DFT results

Compound & Symmetry & System & Method & Remark & Result \\
\hline
C (carbon) & Fd-3m, No. 227 & C_i-Al_C pair, charge state -2, Cs symmetry & RPBE at r2SCAN's lattice & the defect has a further local mode, which wasn't calculated & shortest C–C bond length at the defect 1.328 Å \\
h-boron nitride & - & C_N-C_B pair, at the experimental lattice constants, -1 charge state, C_2v symmetry & RPBE & - & C–C bond length at the defect 1.400 Å \\
beta-gallium(III) oxide & C2/m, No. 12 & C_O-C_O pair, +1 charge state, O site with coordination number 3, point group Ci (1̄) & PBEsol at r2SCAN's lattice & - & C–C bond length at the defect 1.310 Å \\
4H-silicon carbide & - & C_i-As_Si pair, 4H, q = 0, Cs symmetry & PBEsol at r2SCAN's lattice & - & C–C bond length at the defect 1.401 Å \\
pristine (1-102) facet of α-phase Al2O3 & - & C atom (bonded to 2 C and N) of intact adsorbed aniline, surface coverage 0.82 nm⁻² & r2SCAN+rVV10 & - & d(C–C) 1.39 Å; d(C–N) 1.44 Å; height above the topmost non-hydrogen atom of the adsorbate-free surface 2.2 Å \\